WReSe3Te (space group Imm2, orthorhombic) was studied in DFT (PBE) (remark: doubtful: it includes the strain energy of another functional's geometry), where its E_form equals -0.13 eV atom⁻¹. PbGeSSe (space group R3m, rhombohedral) was studied in DFT (PBE) (remark: doubtful: it includes the strain energy of another functional's geometry), where its E_form equals -0.35 eV atom⁻¹.